Compound; Space group; Case; measured; Method; Remark; Result
LiBaP; P-6m2; neutral Li vacancy, 54-atom cell; -; r²SCAN+D4; doubtful: the moment doesn't fit the electron count, so bands are partly filled on this k-mesh; "total spin magnetic moment of the cell 0.745 μB; highest spin magnetic moment among all atomic sites 0.093 μB"
lanthanum antimonide; -; thin (110)-oriented layer, with a thickness of about 15 Å; -; WC; doubtful; electronic density of states near the Fermi level (within about 0.2 eV) 0.470 states/eV per atom
CrH6K2Na; No. 225; -; -; PBEsol+DMFT; -; "largest persistent d-electron local moment in the paramagnet 3.326 μB; maximum short-time (τ = 0) d-shell moment 3.499 μB"
SnTe4Y5; No. 87; neutral vacancy on the Te sublattice (V_{Te}), 30-atom supercell, referenced to the pure elements; -; r2SCAN; -; defect formation enthalpy ΔHf 4.01 eV
HfSb2ScTi2(100); No. 107; 7.9 Å thick; -; HSE06; -; E_vac − EF 3.91 eV
NiAs-type AuSn; -; substitutional Re on the Sn site, 1 in every 16 substituted; -; r²SCAN+rVV10; -; "electronic density of states near the Fermi level (within about 0.4 eV) 0.369 states/eV per atom; degree of spin polarisation around EF -3.16 %; highest spin magnetic moment among all atomic sites 2.523 μB"
Co5Fe2Ni4Pd; No. 12; -; -; PBEsol; -; magnetic moment 1.37 μB per atom
Co2La5Te; No. 69; Al incorporated on the Co sublattice (Al_{Co}), 1 out of 8; -; PBEsol; -; substitution energy E_sub -0.65 eV
Y2RhSn; P21/m; -; -; PBEsol; -; cell volume per atom 24.0 Å3/atom
GaMgPd(10-10); No. 189; 8.5 Å thick; -; r²SCAN+SOC; -; electronic density of states near the Fermi level (within about 0.2 eV) 0.364 states/eV per atom
AsPd8Zn2; No. 71; -; -; r2SCAN; -; electronic density of states near the Fermi level (within about 0.4 eV) 0.409 states/eV per atom
Au3Ge4InSr2; No. 115; -; -; r2SCAN; -; "a 4.459 Å; c-axis lattice parameter 11.13 Å; calculated density 8.789 g cm⁻³; mean nearest-neighbour (NN) spacing 2.772 Å; avg. distance from Ge to its 4 NNs 2.670 Å"
Ta2Nb2V3C7; R-3m; Pb substituting for V (site 2 of 2), 16.7% Pb; -; r²SCAN+SOC; -; electronic density of states near the Fermi level (within about 0.4 eV) 0.412 states/eV per atom
cubic indium sesquioxide; -; Te incorporated on the In sublattice (Te_{In}) (site 1 of 2), 1 out of 16; In2O3 (Ia-3): optical gap 3.75 eV (undoped); r²SCAN+rVV10; -; "calculated largest gap near EF 1.279 eV; calculated energy of the lowest unoccupied state relative to the highest occupied state 0.000 eV"
AgAl2Cu4Ni(11-20); No. 160; 8.3 Å thick; -; PBEsol; doubtful; electronic density of states near the Fermi level (within about 0.2 eV) 0.403 states/eV per atom
gamma-N3Nb4; No. 139; Sc incorporated on the Nb sublattice (Sc_{Nb}) (4-fold site), 1 out of 20; -; r2SCAN; -; "a 4.397 Å; c-axis lattice parameter 8.644 Å; average bond length at the dopant site (4 nearest neighbors) 2.185 Å; relative change in mean atomic volume 0.398 %"
V8Mo; I4/mmm; (101) surface, 5.6 Å film; -; PBEsol; -; surface energy σ 2.99 J/m2
CGeHf3N; No. 164; As incorporated on the Ge sublattice (As_{Ge}), 1 out of 6; -; HSE06; -; electronic density of states near the Fermi level (within about 0.4 eV) 0.285 states/eV per atom
Y2Pt3AuAl4; P-4m2; Cu substituting for Pt (4-fold site), 1 in 12; -; PBEsol; -; electronic density of states near the Fermi level (within about 0.4 eV) 0.581 states/eV per atom
BaGePtSr(11-20); No. 160; 8.8 Å thick; -; r²SCAN+SOC; -; electronic density of states near the Fermi level (within about 0.2 eV) 0.899 states/eV per atom
hcp aluminum; No. 194; -; -; HSE06; -; electronic density of states near the Fermi level (within about 0.4 eV) 0.394 states/eV per atom
Ba2O5Ti2; No. 123; neutral vacancy on the Ba sublattice (V_{Ba}) (8-fold site), 36-atom supercell; -; r²SCAN+SOC; -; electronic density of states near the Fermi level (within about 0.4 eV) 0.382 states/eV per atom
N3Ti4; No. 65; neutral vacancy on the Ti sublattice (V_{Ti}) (4-fold site), 28-atom supercell; -; LDA; -; electronic density of states near the Fermi level (within about 0.4 eV) 0.428 states/eV per atom
MgTe4Zn3(11-20); No. 156; 10.8 Å thick; -; sX-LDA; -; electron affinity (EA) 3.46 eV